Task: estimate the r2SCAN+D3(BJ) result for TaWS2Te2 (Cm) (+3% uniaxial strain along [010], other dimensions held).
Answer: electronic density of states near the Fermi level (within about 0.2 eV) 0.520 states/eV per atom, strain energy per atom 9.776 meV atom⁻¹ and uniaxial tensile stress (negative in compression) 4.779 GPa

Q: What does WC give for cubic double perovskite Ba₂CaOsO₆ ((111) biaxial strain, ε = +1%) (remark: not the ground state)?
A: The electronic density of states near the Fermi level (within about 0.2 eV) is 0.538 states/eV per atom, the spin polarization P close to the Fermi level is 56.93 % and the maximum local spin moment is 0.913 μB.

Q: What does DFT-PBE give for the hafnium titanium silicide HfTi₃Si₄ (Pm) ((001) biaxial strain, ε = +1.5%)?
A: The electronic density of states near the Fermi level (within about 0.2 eV) is 0.310 states/eV per atom, the strain energy per atom is 5.562 meV atom⁻¹ and the mean in-plane normal stress in the tension-positive convention is 3.955 GPa.

Q: What does DFT-r2SCAN give for WMo₃ intermetallic (P2/m)?
A: The electronic density of states near the Fermi level (within about 0.2 eV) is 0.511 states/eV per atom and the average Fermi velocity is 7.614 10⁵ m/s.

Q: What does TPSS give for W₃GeSi₅ (Cm)?
A: The electronic density of states near the Fermi level (within about 0.2 eV) is 0.105 states/eV per atom.

Q: What does DFT-PBE give for Pt₂GeSi (P2₁/m) ((010) in-plane biaxial strain of +3%, no out-of-plane cell relaxation)?
A: The electronic density of states near the Fermi level (within about 0.2 eV) is 0.313 states/eV per atom, the strain energy per atom is 27.81 meV atom⁻¹ and the mean in-plane normal stress in the tension-positive convention is 8.217 GPa.

Task: estimate the DFT (LDA) result for the iridium germanide IrGe (Pnma) ((001) biaxial strain, ε = +0.5%).
Answer: electronic density of states near the Fermi level (within about 0.2 eV) 0.546 states/eV per atom

Task: estimate the DFT-PBEsol result for Si₇C (P4̄3m) (under +3.6% shear between [110] and [001]).
Answer: electronic density of states near the Fermi level (within about 0.2 eV) 0.074 states/eV per atom, strain energy per atom 5.932 meV atom⁻¹ and τ 3.027 GPa

Task: estimate the DFT-PBEsol result for the mercury zinc selenide HgZnSe₂ (R3̄m) (using the PbZnSe₂ cell parameters).
Answer: electronic density of states near the Fermi level (within about 0.2 eV) 0.473 states/eV per atom

Task: estimate the DFT (LDA) result for InGa₃N₃As (P3m1) (+2.4% uniaxial deformation along [0001]).
Answer: electronic density of states near the Fermi level (within about 0.2 eV) 0.117 states/eV per atom, strain energy per atom 4.666 meV atom⁻¹ and uniaxial tensile stress (negative in compression) 4.648 GPa

Task: estimate the DFT-PBEsol result for the iron gallium phosphide Fe₂GaP (P2₁) ((001) biaxial strain, ε = +3%).
Answer: electronic density of states near the Fermi level (within about 0.2 eV) 0.747 states/eV per atom, spin polarization P close to the Fermi level -63.11 %, maximum local spin moment 1.119 μB, strain energy per atom 15.07 meV atom⁻¹ and mean in-plane normal stress in the tension-positive convention 7.072 GPa

Task: estimate the DFT-PBEsol result for the iridium tungsten oxide IrWO₅ (Amm2) (+1% uniaxial deformation along [010]).
Answer: electronic density of states near the Fermi level (within about 0.2 eV) 0.245 states/eV per atom, strain energy per atom 1.613 meV atom⁻¹ and uniaxial tensile stress (negative in compression) 3.840 GPa

Task: estimate the DFT-PBEsol result for calcite-type FeBO3 (R-3c) (no spin).
Answer: electronic density of states near the Fermi level (within about 0.2 eV) 0.880 states/eV per atom and E − E_FM (reference started ferromagnetic) 103.3 meV per Fe atom

Q: What does DFT-r2SCAN give for the titanium palladium nickel silicide TiPdNi₂Si₄ (Pm)?
A: The electronic density of states near the Fermi level (within about 0.2 eV) is 0.533 states/eV per atom.

Q: What does DFT (LDA) give for FeB-type HfSi (Pnma)?
A: The electronic density of states near the Fermi level (within about 0.2 eV) is 0.225 states/eV per atom.

Q: What does rev-vdW-DF2 give for the niobium tin sulfide NbSnS₄ (P6̄m2)?
A: The electronic density of states near the Fermi level (within about 0.2 eV) is 0.573 states/eV per atom.

Q: What does DFT (LDA) give for HfN (P63/mmc)?
A: The electronic density of states near the Fermi level (within about 0.2 eV) is 0.254 states/eV per atom.

Q: What does MS2 give for Ag (R3̄m) (at 8 GPa)?
A: The electronic density of states near the Fermi level (within about 0.2 eV) is 0.268 states/eV per atom and the average Fermi velocity is 13.10 10⁵ m/s.

Task: estimate the DFT-PBEsol result for B2 LaMg (Pm3̄m).
Answer: electronic density of states near the Fermi level (within about 0.2 eV) 1.006 states/eV per atom and average Fermi velocity 3.755 10⁵ m/s

Q: What does DFT (LDA) give for PdNiSi (P-62m)?
A: The electronic density of states near the Fermi level (within about 0.2 eV) is 0.233 states/eV per atom.

Q: What does DFT-r2SCAN give for Sb (P63/mmc)?
A: The electronic density of states near the Fermi level (within about 0.2 eV) is 0.654 states/eV per atom and the average Fermi velocity is 11.38 10⁵ m/s.

Q: What does DFT (LDA) give for ZrWS4 (P2/m) (at 1 GPa)?
A: The electronic density of states near the Fermi level (within about 0.2 eV) is 0.520 states/eV per atom.

Q: What does PBE+D3(BJ) give for MoSbBr (P-6m2)?
A: The electronic density of states near the Fermi level (within about 0.2 eV) is 1.026 states/eV per atom.

Task: estimate the RPBE result for VOSe (Pmn2₁).
Answer: electronic density of states near the Fermi level (within about 0.2 eV) 0.546 states/eV per atom, spin polarization P close to the Fermi level 68.17 % and maximum local spin moment 1.347 μB

Q: What does DFT-PBE give for Ti4NbN5 (I4/m) (+1.5% biaxial strain in the (001) plane)?
A: The electronic density of states near the Fermi level (within about 0.2 eV) is 0.411 states/eV per atom, the strain energy per atom is 8.255 meV atom⁻¹ and the mean in-plane normal stress in the tension-positive convention is 8.734 GPa.

Q: What does DFT-PBEsol give for InPS₂ (P6̄m2)?
A: The electronic density of states near the Fermi level (within about 0.2 eV) is 0.309 states/eV per atom and the average Fermi velocity is 6.807 10⁵ m/s.

Task: estimate the DFT-r2SCAN result for LiLaRu2O6 (Imm2).
Answer: electronic density of states near the Fermi level (within about 0.2 eV) 0.328 states/eV per atom, spin polarization P close to the Fermi level -99.81 % and maximum local spin moment 1.431 μB

Task: estimate the DFT-PBEsol result for FeCo6Pt (P4/mmm) (-1.5% biaxial strain in the (110) plane).
Answer: electronic density of states near the Fermi level (within about 0.2 eV) 1.176 states/eV per atom, spin polarization P close to the Fermi level -58.60 %, maximum local spin moment 2.502 μB, strain energy per atom 7.911 meV atom⁻¹ and mean in-plane normal stress in the tension-positive convention -7.110 GPa

Task: estimate the DFT-PBEsol result for Ti2NbTa2C5 (R3m) (-2.25% uniaxial strain along [0001], other dimensions held).
Answer: electronic density of states near the Fermi level (within about 0.2 eV) 0.317 states/eV per atom, strain energy per atom 9.534 meV atom⁻¹ and uniaxial tensile stress (negative in compression) -12.89 GPa

Q: What does PW91+SOC give for the tungsten phosphide WP (P6̄m2)?
A: The electronic density of states near the Fermi level (within about 0.2 eV) is 0.384 states/eV per atom and the average Fermi velocity is 6.669 10⁵ m/s.

Task: estimate the WC result for ThIr5 (P6/mmm).
Answer: electronic density of states near the Fermi level (within about 0.2 eV) 1.095 states/eV per atom

Task: estimate the DFT-PBEsol result for RuCoPtSi6 (Imm2) (+1.5% biaxial strain in the (100) plane, other dimensions held).
Answer: electronic density of states near the Fermi level (within about 0.2 eV) 0.244 states/eV per atom, strain energy per atom 7.889 meV atom⁻¹ and mean in-plane normal stress in the tension-positive convention 5.548 GPa